First-principles data

compound & symmetry & case & theory & remark & E_form [eV/atom] \\
\hline
GaAlAs2 & P3m1 & - & PBEsol & - & -0.37 \\
Mn3Co20P6 & Fm-3m, no. 225 & - & PBE & - & -0.29 \\
Co2VO3F3 & Pmn21, no. 31 & - & PBE+U & - & -2.23 \\
GeBiSbS4 & I-4m2, no. 119 & - & MACE-MPA-0 (machine-learned potential) & - & -0.18 \\
La2Sc2GeSi & I4mm, no. 107 & - & PBEsol & - & -0.69 \\
Tl4AgInH8 & Cmmm, no. 65 & - & RPBE & doubtful: it includes the strain energy of another functional's geometry & 0.46 \\
TlGaSeTe & Amm2, no. 38 & - & WC & doubtful: it includes the strain energy of another functional's geometry & -0.40 \\
Ta2CrC3 & P-3m1, no. 164 & - & r2SCAN & - & -0.47 \\
ReSeO6 & P6/mmm, no. 191 & - & LDA & doubtful & -1.17 \\
MgSn3S4 & R-3m, no. 166 & - & MACE-MPA-0 (machine-learned potential) & - & -0.62 \\
GeNiSi & F-43m, no. 216 & - & PBE & - & -0.22 \\
Pd8Ge3Si & P-6m2, no. 187 & - & r2SCAN & - & -0.40 \\
Hf3Cu4Ga2 & P-62m, no. 189 & - & PET-OMAD-S (machine-learned potential) & - & -0.34 \\
ScGaAl2N4 & P3m1, no. 156 & P3m1 chemical order, 30% hetero-pairs & MACE-MPA-0 (machine-learned potential) & - & -1.22 \\
In2GaAlO6 & P-6m2, no. 187 & - & RPBE+D3 & - & -1.93 \\
HfZr3O8 & R-3m, no. 166 & - & LDA & doubtful: it includes the strain energy of another functional's geometry & -3.93 \\
FeCoPtNi & Pmmm, no. 47 & - & PBE & doubtful: it includes the strain energy of another functional's geometry & -0.12 \\
Zn5S3SeTe & Imm2, no. 44 & - & AM05 & doubtful: it includes the strain energy of another functional's geometry & -0.63 \\
Zn2SeTe & P3m1, no. 156 & - & PBEsol+D3 & - & -0.47 \\
ZrMo3Se5Te3 & P3m1, no. 156 & - & LDA & doubtful: it includes the strain energy of another functional's geometry & -0.52 \\
V2Se2Te & R3m, no. 160 & - & MACE-MPA-0 (machine-learned potential) & doubtful: it includes the strain energy of another functional's geometry & -0.46 \\
TaWSe2S2 & - & 2D form & LDA & doubtful: it includes the strain energy of another functional's geometry & -0.86 \\
Ta2Se & P4/nmm, no. 129 & - & r2SCAN+rVV10 & doubtful: it includes the strain energy of another functional's geometry & -0.51 \\
LuNiIn2Al2 & Cmcm, no. 63 & - & PBE & - & -0.26 \\